First-principles data

bare tetragonal SrTiO3(001), TiO2-ended, ordered monolayer of the sulfonic acid C12H26O3S (R-SO3H → RSO3* + H*, R = dodecyl, H* on a surface anion), 3.3 molecules per nm², 1 per cell | rev-vdW-DF2 (remark: this kind of calculation missed its lab check; such changes were mostly too negative) | ΔΦ (vacuum level shift, no band bending): -1.12 eV
Si2N2O (Cmc21), C on N's site next to N on O's site, charge -1, spin 1/2, about C1 symmetry, nucleus: N with 3 Si at 1.72 to 1.73 Å, 2.87 Å from the atom with the most spin | r2SCAN on HSE06 geometries (remark: in a test radical the isotropic part was over 25% off the all-electron value) | a_iso(¹⁴N): 6.17 MHz | ¹⁴N anisotropic hyperfine constant b (A∥ = a + 2b): 1.23 MHz
a shorted capacitor of wurtzite Al0.67Sc0.33N (0001) between Mo(110) electrodes, 8 cation planes thick, ordered alloy with zigzag chains of the rarer cation, bcc Mo strained to fit the film, abrupt single-domain model, with Pt in place of the metal of the electrode's first plane at its top interface, polarized away from the top interface | LDA on r2SCAN+rVV10 geometries (remark: the same calculation in HSE06 missed its lab check; an electrode reconstructed) | electron SBH at the interface on the tail side of the polarization vector: 1.51 eV | φBn at the interface where P points from the film into the electrode: 1.01 eV | Φp (P pointing away from the interface): 1.11 eV | φBp at the interface where P points from the film into the electrode: 1.61 eV
W (Im-3m, cubic), ordered alloy with In substituting for 1 of 16 W atoms, neutral W15In cell of symmetry Pm-3m | RPBE | lattice constant a_avg expressed for the parent unit cell: 3.212 Å
gaseous Si(OEt)3, name: triethoxosilicon | binary-encounter-Bethe (BEB) theory on G0W0 levels//ωB97X-D3(BJ) (remark: not checked against measurements) | total ionisation cross section σ_ion for 50 eV electrons: 24.0 Å² | total ionisation cross section σ_ion for 70 eV electrons: 25.7 Å² | total ionisation cross section σ_ion for 100 eV electrons: 25.3 Å² | total ionisation cross section σ_ion for 200 eV electrons: 20.4 Å² | total ionisation cross section σ_ion for 500 eV electrons: 12.1 Å² | total ionisation cross section σ_ion for 1000 eV electrons: 7.38 Å²
NbSi2 (P6222, hexagonal), free-standing [0001] nanowire (d = 0.87 nm), 27 atoms per repeat, as Nb9Si18, 300 K, current along the wire | r²SCAN (remark: not checked against measurements; partly reconstructed from the ideal cut; magnetic here, unlike the bulk, perhaps spuriously; functionals differ widely on its moments; another spin state competes; another spin state is nearly tied, and may conduct very differently; very sensitive to the Fermi level) | ballistic conductance Gb with EF shifted by -0.2 eV: 1.52 G₀ | ballistic conductance Gb with EF shifted by -0.1 eV: 1.09 G₀ | ballistic conductance Gb with EF shifted by +0.1 eV: 1.69 G₀ | ballistic conductance Gb with EF shifted by +0.2 eV: 1.87 G₀
near-interface V_W in a-HfO2/1L WSe2, 3.2 Å into the monolayer WSe2 from interface 1, at a site bonded to 6 Se | r2SCAN+rVV10 (remark: one site in one model; the defect moves or rebonds away from this site; not converged with the cell's size; the same calculation in HSE06 missed its lab check) | effective U for charge state +3: 0.43 eV
the reaction Rh(EtCp)(cod)* → Rh(cyclo[C(CHCH3)CHCHCHCH])(cod)* + H* on Rh(211), cod: 1,5-cyclooctadiene | harmonic transition-state theory on r2SCAN+rVV10//rev-vdW-DF2 (remark: the same calculation in rev-vdW-DF2 missed its lab check on barriers; the slab's lower magnetic state isn't used) | log10 of the reactive sticking probability at 300 °C: 0.0
NH2/NH-terminated β-Si3N4(0001) (6.0 NH2/nm², 6.0 NH/nm²), etch step (*N)2SiF2 + HCl(g) + NH3(g) → (*N)SiClF2 + *NH + NH3(g) (HCl breaking the Si-N back bond, with NH3 as the proton's relay; once the site has reacted with 1 HF; the site also has a dative bond to *NH2), 1.50 nm² cell | RPBE//r2SCAN+rVV10 (remark: r2SCAN+rVV10 missed its lab check on barriers; a higher saddle may lie on the way; other bonds change too; the saddle covers only a later part of the step; the saddle covers only part of the step) | reverse barrier from the adsorbed products: 2.66 eV
GaN, Ga-site Li complexed with N-site P, charge +1, spin 1/2, about C1 symmetry, nucleus: Ga with 4 N at 1.93 to 1.99 Å, 3.01 Å from the atom with the most spin | DD-PBE0 on HSE06 geometries (remark: this charge is never the stable one; rough, as it's sensitive to the k-mesh; the isotropic part lacks core polarization) | isotropic hf interaction constant a of ⁶⁹Ga: 24.0 MHz | dipolar hyperfine coupling T(⁶⁹Ga) (A∥ = A_iso + 2T): 2.09 MHz
NiSi (Pnma), As-H pair (As on Si's site and interstitial H), MnP type structure, 96-site supercell, 2.61 Å apart, sharing 2 host neighbours, H beside 3 Ni and 2 Si | r²SCAN | relaxation volume change ΔV_rel on pairing: 0.1 Å^3 | maximum host-atom displacement: 0.17 Å | net Bader charge of arsenic: -0.12 e | minimum As-Ni distance: 2.31 Å | displacement of As from the ideal lattice site: 0.03 Å | net Bader charge of hydrogen: -0.32 e
alpha-quartz SiO2 (P3221, trigonal), O-site S complexed with Na at an interstitial site, in its lowest form at each charge | DD-r2SCAN (remark: depends on the cell's size; not checked against measurements) | lowest diagonal component of the elastic dipole tensor in its principal axes, for charge state -1 and a Fermi level at the valence band edge (positive if it swells the crystal): 4.0 eV | middle eigenvalue of the elastic dipole tensor, charge state -1, EF at the valence band maximum (positive for lattice expansion): 8.8 eV | largest elastic dipole eigenvalue at charge -1, Fermi energy at the valence-band maximum (positive if the lattice expands): 17.2 eV
4H-SiC (P63mc), As on Si's site next to a vacancy of Si, on the hexagonal site of Si and the quasi-cubic site of Si, net spin 3 μB at charge 0 and 2 μB at charge -1, in a metastable form at charge -1 | r²SCAN (remark: the same atoms are lower as another defect; the spin is unsure; this method missed its lab check) | (−/0) level relative to the valence band maximum: 1.52 eV | (−/0) level's depth below the conduction band minimum: 1.08 eV
HfZrO4 (Pc, monoclinic), Hf-site Sc complexed with an O-site vacancy, on the O site with 2 Hf + 1 Zr neighbours at a mean 2.11 Å, net spin 1 μB at charge +2 and 0 μB at charge +1 | r²SCAN (remark: one charge would lose its carrier to a band; the host itself traps this carrier about as well; this method missed its lab check) | (+/2+) level relative to the valence band maximum: -0.21 eV | (+/2+) level's depth below the conduction band minimum: 4.68 eV
Al2Sc (Fd-3m, cubic), unsupported (110) film with a thickness of 1.16 nm, made, 9 atomic layers, both faces Al-terminated, 300 K, current along [001] | RPBE on rescaled r2SCAN geometries (remark: not checked against measurements) | G_ball/W: 5.47 G₀/nm | ballistic conductance per unit area: 0.362 ×10¹⁵ S/m² | Sharvin conductance per unit area relative to the bulk value: 0.692 | CRTA conductivity divided by the bulk value at identical τ: 0.430
gas-phase dissociative ionization e⁻ + Ti(SMe)4 → Ti(SMe)3 + SMe⁺ (rearranged) + 2 e⁻ | B2GP-PLYP-D3(BJ)//ωB97X-D3(BJ) (remark: not checked against measurements) | thermochemical threshold at 0 K: 11.30 eV
N_Si point defect near the SiO2/Si(001) interface, 1.5 Å into the Si from interface 2, at a site bonded to 2 O + 2 Si | HSE06 (remark: one site in one model; its rebonding leaves an atom further out short of a bond) | net spin magnetic moment in charge state +1: 0.00 μB | shortest bond distance from the N atom, to a neighbouring Si, charge state +1: 1.771 Å | IAO atomic charge of N for the defect in charge state +1: -1.05 e
zinc-blende SiGe, Si-site Ga complexed with H at an interstitial site, an ordered alloy, net spin 1 μB at charge -1 and 0 μB at charge -2, in a metastable form at charge -1 | HSE06 (remark: one charge is never the lowest (negative U); the pair isn't bound at some charges; depends on the cell's size; from an extrapolated curve; such barriers missed their lab check, and real ones can be far lower) | ΔEb for hole capture, q = -2 (classical, from potential energy curves along the configuration coordinate): 0.50 eV
AlN, Al-site Mo, charge +1, 2 unpaired electrons | PBEsol (partly with r2SCAN force constants) + T-matrix (remark: not checked against measurements; the defect's scattering is probably a little low; a charged defect's resonance can depend on the cell's size; leaves out scattering by the defect's spin or reorientation) | lowest-lying phonon scattering resonance frequency, phase-shift derived, sharp or broad: 3.1 THz
reaction Ru(cymene)(chd)* → Ru(cyclo[C(CH(CH3)2)CHCHC(CH2)CHCH])(chd)* + H* on Ru(0001) precovered with 5.7 CO per nm², 1.59 nm² cell, chd: 1,3-cyclohexadiene, cymene: p-cymene | rev-vdW-DF2 (remark: this method missed its lab check on clean surfaces' barriers; any barrier to entering the layer is left out) | ETS − E(gas-phase reactant): -1.62 eV
p(2×2)-O/Ir(111) (0.25 ML, fcc hollow), S atom (bonded to O and 2 Cl, and to Ir of the surface) of intact adsorbed SOCl2, coverage 0.98 per nm² | r2SCAN ΔSCF on r2SCAN+rVV10 geometries (remark: not checked against measurements; at best metastable, as a reacted form is lower) | ΔBE(S 2p3/2) vs. S bonded to O and 2 Cl in SOCl2(g) (adsorbate-free surface work function added): -2.90 eV | initial-state part of the S 2p3/2 shift (relative to S bonded to O and 2 Cl in gaseous SOCl2, after adding the adsorbate-free surface's work function): 0.76 eV | final-state (screening) part of the S 2p3/2 shift (relative to S bonded to O and 2 Cl in gaseous SOCl2, after adding the adsorbate-free surface's work function): -3.66 eV
monoclinic HfO2, Hf-site W complexed with an O-site vacancy, charge +1, spin 1/2, on the O site with 4 Hf at a mean 2.20 Å, about C1 symmetry | PBEsol on HSE06 geometries | net unpaired spin on all hafnium atoms combined: 0.04 electrons | net unpaired spin on all oxygen atoms combined: 0.24 electrons | net unpaired spin on all tungsten atoms combined: 0.72 electrons
bare amorphous Al2O3, C atom (bonded to H, N and C; one of 2 alike) of intact adsorbed pyridine, coverage 0.90 per nm² | r2SCAN+rVV10 (remark: one small patch, and a learned potential made the glass; a bond of the surface opens) | internuclear distance of the carbon-hydrogen bond: 1.09 Å | internuclear distance of the carbon-nitrogen bond: 1.35 Å | d_C-C: 1.38 Å | vertical distance above the highest heavy atom of the adsorbate-free surface: 1.4 Å
a-In–Ga–Zn–O with cation ratio In:Ga:Zn = 2:3:1, Ga atom (bonded to 4 O; to 5 O without the defect; 3.54 Å from the defect) at interstitial H (charge -1; as H on metal; nearest metals Ga at 1.5 Å, Ga at 2.4 Å, Ga at 2.8 Å, Ga at 3.1 Å and Ga at 3.3 Å) | HSE06 on r2SCAN geometries (remark: such values missed their lab check; a learned potential made the glass; usually not the lowest form at this charge; includes a lasting rearrangement of the glass) | ⁷¹Ga quadrupole coupling C_Q (eQV_zz/h): 12.3 MHz
zinc-doped 4H-SiC (P6_3mc) containing 3.0×10²¹ cm⁻³ of substitutional Zn_Si (6.25% of that sublattice), periodic array of neutral dopants, site beside 4 C (hexagonal), at the undoped r2SCAN lattice, site symmetry 3m, no spin-orbit coupling | HSE06 on r2SCAN geometries (remark: not checked against measurements; another form is close in energy, and other methods may prefer it; its carriers are neither clearly free nor bound; the valence band edge is ill-defined) | calculated lowest min.-spin in-gap IB mean energy, E − E_VBM: 0.15 eV | calculated lower band edge of the lowest impurity band in the minority-spin channel inside the gap, above the valence-band top: -0.15 eV | calculated top of the lowest minority-spin impurity-derived gap band above Ev: 1.13 eV | electron occupation of the lowest spin-down (minority) impurity band in the gap: 82 % | Zn character of the lowest minority spin in-gap impurity band: 17 % | site-projected weight on the neighbors of Zn (lowest in-gap impurity band, minority spin): 45 %
MgZnSe2 (P-4m2, tetragonal), Au at an interstitial site, an ordered alloy | r2SCAN+rVV10 with HSE06 band edges (remark: a lower state may be missing; spin-orbit coupling matters here, and is left out; less sure for a partly filled d or f shell; the host's gap may be too narrow) | (−/+) level relative to the valence band maximum: 2.35 eV | (−/+) level's depth below the conduction band minimum: 0.59 eV
ZnEt2 adsorbed on bare Ge(111), with adatoms and rest atoms (2×2), coverage 0.60 per nm², intact | rev-vdW-DF2//r2SCAN+rVV10 (remark: the same calculation in r2SCAN+rVV10 missed its lab check; at best metastable, as a reacted form is lower in r2SCAN+rVV10) | electronic adsorption energy ΔE_ads, exothermic negative: -0.55 eV
amorphous gallium-zinc oxide (2:1 Ga:Zn), Zn atom (bonded to 4 O; 3.28 Å from the defect) at an O vacancy (charge +2; the missing O was bonded to 2 Ga and 1 Zn; nearest metals Zn at 1.8 Å, Ga at 2.1 Å, Ga at 2.6 Å, Zn at 3.0 Å and Ga at 3.3 Å) | r²SCAN (remark: such values missed their lab check; a learned potential made the glass) | C_Q(⁶⁷Zn): 9.0 MHz | asymmetry ηQ of the quadrupole coupling tensor: 0.25
Sn(NMe2)4 adsorbed on bare GaAs(110), coverage 0.74 per nm², intact | HSE06-D3//r2SCAN+rVV10 (remark: the same calculation in r2SCAN+rVV10 missed its lab check; partly dissociated, with a bond stretched by over 18%) | electronic adsorption energy ΔE_ads, exothermic negative: -2.43 eV
amorphous In-Ga oxide (In:Ga = 1:1), In atom (bonded to 5 O; 3.03 Å from the defect) at interstitial H (charge -1; as H on metal; nearest metals Ga at 1.8 Å, In at 2.1 Å, In at 2.3 Å, In at 3.0 Å and Ga at 3.3 Å) | r²SCAN (remark: not checked against measurements; a learned potential made the glass; usually not the lowest form at this charge; without the cell's charged background, about 0.2 eV higher per unit of positive charge; with the core hole its sign may differ) | initial-state In 1s core-level binding energy shift relative to the In average in the defect-free film: -0.50 eV | initial-state In 1s core-level binding energy shift relative to the same atom in the defect-free structure: -0.09 eV
the reaction SiH3CH3* → SiH2CH3* + H* on Ru/Si-terminated CsCl-type RuSi(110) precovered with 7.2 Cl per nm², 0.97 nm² cell | rev-vdW-DF2 (remark: this method missed its lab check on clean surfaces' barriers; the surface itself rearranges; the layer rearranges into a higher form than its reference, and a lower one may exist) | reverse reaction barrier with respect to separately adsorbed products: 0.45 eV | ETS − E(gas-phase reactant): -0.46 eV | coverage-induced shift of the transition-state energy from its clean-surface value, both relative to the gas phase: 0.83 eV
RuF* → Ru* + F* step on the mixed Al–Ru-terminated RuAl(110) slab | RPBE//rev-vdW-DF2 (remark: this method puts whole depositions too far uphill) | ΔE_rxn (species adsorbed separately): 0.47 eV